Computed values

Compound & Space group & Functional & Result \\
\hline
CaLa3Ga2 & Pmc21 & r2SCAN meta-GGA & V/N 29.4 Å^3/atom \\
YHf$_{2}$F$_{11}$ (yttrium hafnium fluoride) & Ibam, orthorhombic & r2SCAN meta-GGA & ΔE(VB1–VB2) 0.00 eV \\
Cu3P & P-3m1 & r2SCAN meta-GGA & nearest-neighbour bond length d(Cu–P) 2.30 Å \\
Li3P7 & P212121 & r2SCAN shifted to the HSE06 gap & refractive index extrapolated to infinite wavelength 2.69; ε$_{inf}$ 7.22; refractive index n (λ = 589 nm) 2.94; optical birefringence (λ → ∞) 0.017; birefringence at 589 nm 0.023; photon energy hν at the 1 per micron onset of direct absorption 2.68 eV \\